Computed values

According to r2SCAN+rVV10, amorphous Ge34As26Se40 (remark: a learned potential made the glass) has a gravimetric density of 4.670 g/cm3, a Young's modulus (Y) of 26.8 GPa, a CN_avg of 2.95, a bond length (mean) of 2.450 Å and an E_form of -0.0742 eV atom⁻¹.

At the r2SCAN level, a-Fe72P20Ni8 (remark: a learned potential made the glass) shows a gravimetric density of 7.233 g/cm3, a CN_avg of 12.2, a bond length (mean) of 2.548 Å and an E_form of -0.117 eV atom⁻¹.

According to r2SCAN+rVV10, amorphous Zr55Hf40Al5 oxide (remark: a learned potential made the glass) has a gravimetric density of 7.035 g/cm3, a Young's modulus (Y) of 150 GPa, an average cation coordination of 6.42, a bond length (mean) of 2.114 Å and an E_form of -3.67 eV atom⁻¹.

According to r2SCAN+rVV10, melt-quenched amorphous SiO2-Na2O-P2O5-BaO (molar ratio 75.3:13.5:4.1:7.1) (remark: a learned potential made the glass) has a gravimetric density of 2.580 g/cm3, a Young's modulus (Y) of 51.8 GPa, an average cation coordination of 4.43, a bond length (mean) of 1.935 Å and an E_form of -2.85 eV atom⁻¹.

At the r2SCAN+rVV10 level, melt-quenched amorphous Al2O3-TiO2 (molar ratio 52.7:47.3) (remark: a learned potential made the glass) shows a gravimetric density of 3.471 g/cm3, a Young's modulus (Y) of 145 GPa, an average cation coordination of 4.95, a bond length (mean) of 1.859 Å and an E_form of -3.25 eV atom⁻¹.

According to a learned potential, melt-quenched amorphous Se69.4Ge16Te8.6As6 has a specific mass of 4.187 g/cm3, an atomic number density of 30.79 atoms/nm³ and a ⟨CN⟩ of 2.387.

According to r2SCAN+rVV10, melt-quenched amorphous ZnO-GeO2-In2O3 (molar ratio 55.6:33.3:11.1) (remark: a learned potential made the glass) has a gravimetric density of 5.347 g/cm3, a Young's modulus (Y) of 84.8 GPa, an average cation coordination of 4.51, a bond length (mean) of 1.968 Å and an E_form of -1.68 eV atom⁻¹.

According to r2SCAN+rVV10, melt-quenched amorphous Sb40Se35Te25 (remark: a learned potential made the glass) has a gravimetric density of 5.501 g/cm3, a Young's modulus (Y) of 19.8 GPa, a CN_avg of 2.60, a bond length (mean) of 2.753 Å and an E_form of -0.111 eV atom⁻¹.